Simulation summary

[hybrid DFT (HSE06)] tungsten trioxide [#14], Cl at an interstitial site: nearest-neighbor Cl-O distance (charge state +3) = 1.58 angstrom, nearest-neighbor Cl-O distance (charge state +1) = 1.64 angstrom, nearest-neighbor Cl-W distance (charge state -1) = 2.36 angstrom